DFT results

DFT-r2SCAN predicts that silver pyrosilicate (Ag$_{6}$Si$_{2}$O$_{7}$) in #12 has an electron density of states mass of 0.54 m_e, an effective density of conduction states at 300 K of 9.8e+18 per cm³, a distance to the next conduction band of 0.97 eV, a hole mass of 2.1 m_e, a hole density of states mass of 2.0 m_e and an effective density of valence states at 300 K of 6.9e+19 per cm³.
DFT-r2SCAN predicts that FeRu$_{3}$ in #59 has a states at the Fermi level of 0.80 per eV per atom.
DFT-r2SCAN gives AgHf$_{2}$(PO$_{4}$)$_{3}$ in #167 a mean electron mass of 0.79 electron masses.
DFT-r2SCAN predicts that Y$_{3}$CuAu$_{3}$ in #44 (remark: metallic, and in good metals electrons carry most of the heat) has a bulk over shear modulus of 4.61, a longitudinal sound speed of 3.43 km/s, a transverse sound speed of 1.41 km/s, a mean sound speed of 1.59 km/s, a Debye temperature of 168 K and a minimum lattice thermal conductivity of 0.44 W/(m K).
DFT-r2SCAN gives calcium pentafluoroaluminate (CaAlF$_{5}$) in #14 a bulk over shear modulus of 1.91, a longitudinal sound speed of 6.28 km/s, a transverse sound speed of 3.49 km/s, a mean sound speed of 3.88 km/s, a Debye temperature of 494 K and a minimum lattice thermal conductivity of 1.3 W/(m K).
r²SCAN+rVV10 shifted to the HSE06 gap predicts that Na$_{2}$PaBr$_{6}$ in #136 has a refractive index at long wavelengths of 1.72, an electronic permittivity of 2.97, a refractive index at 589 nm of 1.75, a birefringence at long wavelengths of 0.016, a birefringence at 589 nm of 0.017 and a Abbe number of 38.
DFT-r2SCAN gives LiAgInF$_{5}$ in #15 an energy above hull of 25 meV/atom, a cohesive energy of 3.89 eV/atom and a density of 4.74 g/cm³.
r²SCAN+rVV10 gives C$_{17}$H$_{15}$BrOS in #4 a nearest neighbours (C–H) of 1.08 Å, a nearest neighbours (C–O) of 1.37 Å, a nearest neighbours (C–C) of 1.38 Å, a nearest neighbours (C–S) of 1.75 Å and a nearest neighbours (C–Br) of 1.90 Å.
DFT-r2SCAN predicts that LaCeMn$_{2}$Sb$_{2}$O$_{2}$ in #99 has an electron density of states mass of 2.4 m_e, an effective density of conduction states at 300 K of 9.2e+19 per cm³, a distance to the next conduction band of its spin of 0.01 eV, a distance to the conduction bottom of the other spin of 0.03 eV, a hole mass of 9.1 m_e and a hole density of states mass of 4.5 m_e.
r²SCAN+rVV10 predicts that Cs$_{2}$CaIBr$_{3}$ in #71 has a quadrupole coupling size (Ca) of 0.994 MHz, a highest NQR line (Ca) of 0.202 MHz, a field gradient Vzz (I) of 9.49 ×10²¹ V/m², a field gradient's asymmetry (I) of 0.28, a quadrupole coupling size (I) of 158 MHz and a highest NQR line (I) of 46.7 MHz.
DFT-r2SCAN gives Mg$_{2}$RuIn in #71 a mean Bader basin volume (Mg) of 6.5 Å³, a mean Bader basin volume (Ru) of 34.1 Å³ and a mean Bader basin volume (In) of 24.1 Å³.
DFT-r2SCAN gives La$_{11}$Zn$_{4}$Al$_{9}$ in #65 a field gradient Vzz (Zn) of 3.28 ×10²¹ V/m², a field gradient's asymmetry (Zn) of 0.83, a quadrupole coupling size (Zn) of 9.68 MHz and a highest NQR line (Zn) of 2.63 MHz.
DFT-r2SCAN gives PdPtGa$_{4}$ in #123 a reflectance (450 nm) of 39 %, a reflectance (550 nm) of 68 %, a reflectance (633 nm) of 81 % and a reflectance (650 nm) of 83 %.
DFT-r2SCAN gives Na2RhH2F8 in C2/m a mean spins with what they induce (Rh) of 1 μB.
r²SCAN+rVV10 predicts that KHgNbBr6 in P-31c has a band centre from the valence band top (filled shells, Br 4p) of -3.16 eV.
r²SCAN+rVV10 predicts that Na3Tl3CdCl8 in R-3m has a field gradient Vzz (Cd) of 0.96 ×10²¹ V/m² and a field gradient's asymmetry (Cd) of 0.00.